Simulation summary

1. monoclinic CaCu2Sb2O4Se2 (C2/m, #12), Bi_Sb, 1 in 8: HSE06+D3(BJ) substitution energy 0.30 eV
2. hexagonal Ru-Ir compound RuIr3 (P63/mmc, #194), Cr_Ru, 1 in 6: r2SCAN meta-GGA (remark: doubtful: a missing or small moment may come from starting with too little spin, or none) substitution energy -0.64 eV
3. CaF2-type cobalt disilicide, Mo_Co, 1 in 8: mBEEF (remark: doubtful: it includes the strain energy of another functional's geometry) substitution energy 2.04 eV
4. cubic W-Cr-Ga compound WCr4Ga (F-43m, #216), Pb_Ga, 1 in 4: WC (remark: doubtful: it includes the strain energy of another functional's geometry) substitution energy 2.39 eV
5. Ga2Se2Te (I41md), As substituting for Se, 1 in 12: r2SCAN meta-GGA substitution energy 1.70 eV
6. trigonal zirconium titanium niobium nitride (Zr2Ti3NbN6) (P3m1, #156), Hf_Zr (site 1 of 2), 1 in 8: HSE06 hybrid DFT (remark: doubtful: the cell isn't fully relaxed) substitution energy 0.09 eV
7. hexagonal V5BGe3 (P63/mcm, #193), Al_B, 1 in 4: DFT (PBEsol) substitution energy 2.27 eV
8. hexagonal yttrium antimonide (Y5Sb3) (P63/mcm, #193), Lu_Y (15-fold site), 1 in 20: PET-MAD-S 1.6 (machine-learned potential) substitution energy 0.38 eV
9. Ruddlesden-Popper Ba2ZrO4 (I4/mmm), Sc substituting for Ba, 1 in 10: r2SCAN meta-GGA substitution energy 1.80 eV
10. trigonal Cd8SSe3Te4 (P3m1, #156), As_Se (site 2 of 3), 1 in 9: r2SCAN meta-GGA substitution energy 2.00 eV
11. Cu2ZnGeTe4 (I-4), Zr substituting for Zn, 1 in 4: PET-OMat-S (machine-learned potential) substitution energy 0.14 eV
12. tetragonal Ti-Nb-W-Al compound TiNbWAl5 (P4/mmm, #123), Fe_W, 1 in 4: HSE06 hybrid DFT substitution energy -1.23 eV
13. triclinic Pb8Sn2Se5Te5 (P1, #1), Sb_Te (site 2 of 5), 1 in 10: DFT (PBEsol) (remark: doubtful) substitution energy 1.17 eV
14. cinnabar CdTe (P3121), Sc substituting for Cd, 1 in 12: TM (remark: doubtful: it includes the strain energy of another functional's geometry) substitution energy -0.74 eV
15. SnSb2Te4 (R-3m), Mn substituting for Sn, 1 in 4: optB88-vdW (remark: doubtful: it includes the strain energy of another functional's geometry) substitution energy 0.71 eV
16. H3Sn2PCO3Cl2 (P-1), N substituting for C, 1 in 4: r2SCAN meta-GGA (remark: doubtful: it includes the strain energy of another functional's geometry) substitution energy 1.42 eV
17. Hf2Zr3C2N3 (R3m), F substituting for C (next to 3 Hf and 3 Zr), 1 in 8: SevenNet-l3i5 (machine-learned potential) substitution energy -2.40 eV
18. L12 TaCo3, Mn_Ta, 1 in 8: DFT (PBEsol) substitution energy 1.70 eV
19. Nb2AlC MAX phase (P63/mmc), La substituting for Nb, 1 in 16: r²SCAN+D3(BJ)+SOC (remark: doubtful: it includes the strain energy of another functional's geometry) substitution energy 3.16 eV
20. monoclinic indium pyrosilicate (C2/m, #12), Hg_In, 1 in 6: WC (remark: doubtful: it includes the strain energy of another functional's geometry) substitution energy 4.38 eV
21. Rb2NaCrCl6 (Fm-3m), Zn substituting for Cr, 1 in 4: BEEF-vdW (remark: doubtful: it includes the strain energy of another functional's geometry) substitution energy 1.86 eV
22. cation-ordered rock salt trilithium niobate, Sr_Nb, 1 in 4: r2SCAN meta-GGA substitution energy 9.63 eV
23. hexagonal Mg-La-Bi compound MgLa3Bi5 (P63/mcm, #193), Pb_Bi (8-fold site), 1 in 20: vdW-DF2 (remark: doubtful: it includes the strain energy of another functional's geometry) substitution energy 0.30 eV
24. Pt2Si3 (P63/mmc), Rh substituting for Si (6-fold site), 1 in 18: HSE06 hybrid DFT substitution energy 0.40 eV
25. tetragonal hafnium telluride (Hf3Te2) (I4/mmm, #139), Bi_Hf (13-fold site), 1 in 15: PET-OMat-S (machine-learned potential) (remark: doubtful: it includes the strain energy of another functional's geometry) substitution energy 1.32 eV
26. NiAs-type titanium monosulphide, Zr_Ti, 1 in 18: r²SCAN+SOC substitution energy -0.04 eV
27. orthorhombic zirconium copper germanide (ZrCuGe) (Pnma, #62), Hf_Zr, 1 in 8: HSE06 hybrid DFT substitution energy 0.34 eV
28. Ti3AlC2 (P63/mmc), As substituting for Al, 1 in 8: DFT (PBEsol) substitution energy -1.02 eV
29. tetragonal Mn2CoPtNi2Al2 (P-4m2, #115), Fe_Mn, 1 in 8: DFT (PBEsol) substitution energy 0.16 eV
30. tetragonal Sc-Ti-Al compound ScTiAl6 (P4/mmm, #123), Cd_Al (next to 8 Al, 2 Sc and 2 Ti), 1 in 24: r²SCAN+SOC (remark: doubtful: it includes the strain energy of another functional's geometry) substitution energy 0.48 eV
31. cubic ReSTe (F-43m, #216), Rh_Re, 1 in 16: HSE06 hybrid DFT (remark: doubtful: it includes the strain energy of another functional's geometry) substitution energy 0.78 eV
32. orthorhombic Sr-Au-Ag-Zn compound Sr2Au4AgZn3 (C222, #21), Co_Zn (5-fold site), 1 in 9: r2SCAN meta-GGA (remark: doubtful) substitution energy 1.33 eV